ZnAc2O2Br4 (No. 115); DFT-r2SCAN; volume: 27 Å³/atom